majindeite (Mo3Mg2O8), In_Mg (6-fold site), site fraction 1/4
functional: DFT-PBEsol
remark: doubtful: a label or description may not fit the structure that was computed
substitution energy E_sub: 3.01 eV